Pt_1 on Al(111), unreacted with the surface
functional: r2SCAN+rVV10
remark: this method missed its lab check
binding energy against the free atom (positive if bound): 6.42 eV

ScSn2 in I41/amd, r2SCAN structure
functional: r2SCAN + SOC + Boltzmann transport with a constant mean free path
remark: the same calculation in r2SCAN missed its lab check; so anisotropic that a polycrystal's value can lie far from the mean
apparent carrier density from the size of the mean Hall coefficient at 295 K: 5.51 ×10²² cm⁻³
Hall mobility at 295 K per nm of mean free path: 0.660 cm²/(V s)

one Ag atom on free-standing graphene with a divacancy
functional: r2SCAN+rVV10
remark: this method missed its lab check
binding energy (at its deepest site, against the free atom, positive if bound): 3.09 eV
energy relative to the free atom (at the transition state for passing through): -0.98 eV
energy relative to bulk Ag (at its deepest site): 0.07 eV
energy relative to bulk Ag (at the transition state for passing through): 2.19 eV
energy relative to an adatom on the pristine sheet (at its deepest site): -2.82 eV
energy relative to an adatom on the pristine sheet (at the transition state for passing through): -0.70 eV

an isolated pair of neutral La and Lu atoms, lowest electronic state found, relative to the separate atoms
functional: scalar-relativistic PBE0
remark: not checked against measurements
interaction energy (2.6 Å apart): -1.422 eV

CH3CHCH2 adsorbed on Co/Si-terminated CoSi2(110)
functional: rev-vdW-DF2
zero-point energy change on adsorption: 0.05 eV
net Bader charge on the adsorbate: -1.16 e
work function change on adsorption (one adsorbate per 1.21 nm²): -0.32 eV
highest harmonic wavenumber of the adsorbate: 2992 cm-1

amorphous indium gallium zinc oxide with an atomic ratio of In:Ga:Zn = 5:1:3, Ga atom (bonded to 5 O at 1.86 to 2.09 Å), defect-free, quenched sample 3
functional: HSE06 on r2SCAN geometries
remark: such values missed their lab check; a learned potential made the glass
quadrupole coupling C_Q of ⁷¹Ga: -25.7 MHz

reaction of adsorbed MoF$_6$ with adsorbed B to give adsorbed MoF$_5$ and adsorbed BF on Mo(110) pre-covered with 23.2 B atoms per nm², 1.12 nm² cell
functional: RPBE//rev-vdW-DF2
remark: this method puts whole depositions too far uphill; a ligand has nearly left the adsorbed molecule
reaction energy (each species adsorbed separately): -1.48 eV

single silicon adatom on the silicon-terminated (011) face of MnP-structured PdSi, ideal cut, lowest-energy termination
functional: r2SCAN + transition-state theory with r2SCAN vibrations
remark: this method missed its lab check on pure metals' adatoms; this ideal face wouldn't be stable in equilibrium
log10 of the defect's own diffusion coefficient in cm²/s at 300 °C (along [100]): -7.6

the gas-phase reaction Ti(NMe2)3(StBu) → Ti(NMe2)3(SH) + Me2C=CH2
functional: PBE0-D3(BJ)
remark: not checked against measurements
reaction enthalpy at 298 K: 71.4 kJ/mol
reaction entropy at 298 K and 1 bar: 200 J/(mol K)

bare Ru(0001), N atom (in C2H6N; bonded to 2 C, and to 2 Ru of the surface) of the adsorbed product of the step Ta(NMe2)5 → Ta(NMe2)4* + NMe2*, coverage 0.99 per nm²
functional: r2SCAN+rVV10
remark: the product may have lower forms
shortest bond length N-C: 1.44 Å
longest bond length N-C: 1.45 Å
shortest bond length N-Ru (to the surface): 2.16 Å
longest bond length N-Ru (to the surface): 2.17 Å
height above the adsorbate-free surface's top heavy atom: 1.8 Å

beta-silicon nitride in P6$_3$/m, #176, antisite Si on the N sublattice next to a substitutional C impurity at the N site (SiN–CN), charge 0, on the N site with 3 Si at 1.73 Å
functional: r²SCAN
remark: such values missed their lab check
initial-state N 1s binding-energy shift from the perfect crystal (mean over 3 atoms 2.7 Å from the defect's centre): -0.22 eV
initial-state N 1s binding-energy shift from the perfect crystal (mean over 3 atoms 3.1 Å from the defect's centre): -0.05 eV
initial-state N 1s binding-energy shift from the perfect crystal (mean over 2 atoms 3.4 Å from the defect's centre): -0.15 eV
initial-state N 1s binding-energy shift from the perfect crystal (one atom 4.3 Å from the defect's centre): 0.53 eV

GaP (gallium phosphide), substitutional Zr impurity at the Ga site (ZrGa), charge +1
functional: r²SCAN
displacement of Zr from the lattice site: 0.00 Å

methylated silica glass (SiCOH) with three Si atoms per methyl group (simulation cell Si$_{30}$C$_{10}$O$_{55}$H$_{30}$), one HCl molecule, at one cell's bottleneck, centred 1.13 Å from the nearest atom of the undisturbed glass, closest contact H to O 1.73 Å, at the transition state
functional: r2SCAN+rVV10
remark: the glass is a bond-switching model; the top is approximate, as no saddle converged
harmonic wavenumber of the guest with the glass held still (highest mode): 2560 cm-1
harmonic wavenumber of the guest with the glass held still (2nd highest mode): 580 cm-1
harmonic wavenumber of the guest with the glass held still (3rd highest mode): 440 cm-1
harmonic wavenumber of the guest with the glass held still (4th highest mode): 180 cm-1
harmonic wavenumber of the guest with the glass held still (5th highest mode): 90 cm-1

an isolated pair of neutral Cl and Mn atoms, lowest electronic state found, head-on collision, by centre-of-mass energy
functional: scalar-relativistic Hartree-Fock
remark: not checked against measurements
distance of closest approach (at 1 eV): 1.734 Å
distance of closest approach (at 3 eV): 1.655 Å
distance of closest approach (at 10 eV): 1.481 Å
distance of closest approach (at 30 eV): 1.221 Å
distance of closest approach (at 100 eV): 0.922 Å
distance of closest approach (at 300 eV): 0.699 Å

La-doped wurtzite Ga$_{0.75}$Sc$_{0.25}$N with La on 4.17% of cation sites, stress-free, one quasi-random Ga34Sc12La2N48 cell
functional: HSE06 on r2SCAN+rVV10 geometries
remark: this method missed its lab check
calculated band gap (counting any defect levels): 3.4 eV

charge-compensated Al/Y co-doped polar orthorhombic ZrO$_2$ (Pca2_1) with Al on 3.12% and Y on 3.12% of cation sites and vacancies on 1.56% of O sites, stress-free, one quasi-random Zr30AlYO63 cell, uniform polarization reversal with the polar and spacer layers swapping roles
functional: r2SCAN+rVV10
remark: this method missed its lab check; real films switch at far lower fields
intrinsic coercive field from the path's steepest slope (forward): 6.7 MV/cm
intrinsic coercive field from the path's steepest slope (backward): 4.8 MV/cm

an isolated pair of neutral Te and Tl atoms, lowest electronic state found, head-on collision, by centre-of-mass energy
functional: scalar-relativistic PBE0
remark: not checked against measurements
distance of closest approach (at 300 eV): 1.043 Å
distance of closest approach (at 1000 eV): 0.781 Å
distance of closest approach (at 3000 eV): 0.573 Å

hydrogen interstitial (H_i) in a-In-Ga-Zn-O with In:Ga:Zn = 2:1:1, 171-atom sample no. 7
functional: HISS + transition-state theory with r2SCAN prefactors
remark: a learned potential made the glass; the activation energy is too high, to judge by measurements
log10 of the defect's diffusivity in cm²/s (charge +1, at 100 °C): -17.7
log10 of the defect's diffusivity in cm²/s (charge +1, at 200 °C): -14.2
log10 of the defect's diffusivity in cm²/s (charge +1, at 300 °C): -11.9
log10 of the defect's diffusivity in cm²/s (charge +1, at 400 °C): -10.3

gas-phase dissociation Si2H5(NiPr2) → SiH3SiH2N(CH(CH3)2)CHCH3 + CH3, parent molecule: (diisopropylamino)disilane
functional: CCSD(T)//ωB97X-D3(BJ)
remark: not checked against measurements
bond dissociation energy at 0 K: 3.41 eV

RuCpEt(CO)2 adsorbed on TiN(111), with a full layer of O in the places of the next N, coverage 1.08 per nm², intact
functional: rev-vdW-DF2
remark: not checked against measurements; an idealized termination
adsorption energy (negative if bound): -0.55 eV

clean Rh(111) surface, surface Rh atom (bonded to 9 Rh, and to O of the adsorbate; 0.1 Å above the adsorbate-free surface's top heavy atom) beside intact adsorbed acetic acid, coverage 1.01 per nm²
functional: r2SCAN+rVV10
shortest bond length Rh-Rh: 2.70 Å
longest bond length Rh-Rh: 2.72 Å
bond length Rh-O (to the adsorbate): 2.12 Å

low-density a-InGaZnO$_4$ (ρ = 5.53 g/cm³), In atom (bonded to 4 O and 1 H; to 5 O without the defect; 2.00 Å from the defect) at an O vacancy holding two H (charge +2; as one H on metal and a hydroxyl; the missing O was bonded to 4 In; nearest metals In at 2.3 Å, In at 2.3 Å, In at 2.3 Å, In at 2.6 Å and Ga at 3.6 Å)
functional: LAK on r2SCAN geometries
remark: such values missed their lab check, which had only other elements; a learned potential made the glass
quadrupole coupling C_Q of ¹¹⁵In: -209 MHz

amorphous In-Ga mixed oxide with a molar In-to-Ga ratio of 3:1, O atom (bonded to 2 In and 1 Ga; to 4 In without the defect; 2.30 Å from the defect) at an O vacancy holding one H (charge -1; as H on metal; the missing O was bonded to 4 In; nearest metals Ga at 1.6 Å, In at 2.2 Å, In at 2.3 Å, In at 2.6 Å and In at 3.7 Å)
functional: HSE06 on r2SCAN geometries
remark: such values missed their lab check; a learned potential made the glass; it may ionize in a larger cell; metals trap two of the electrons, and in HSE06 such forms are almost never as stable as charge +1
quadrupole coupling C_Q of ¹⁷O: 3.10 MHz

α-quartz SiO2(0001) with 9.7 geminal silanols per nm², after replacing 9.7 OH per nm² by F, reaction OH(surface) + HF(g) → F(surface) + H2O(g), 1.44 nm² cell
functional: RPBE//r2SCAN+rVV10
remark: not checked against measurements
mean reaction energy (from zero up to this coverage): -0.30 eV
mean reaction energy (from 6.3 per nm² up to this coverage): -0.31 eV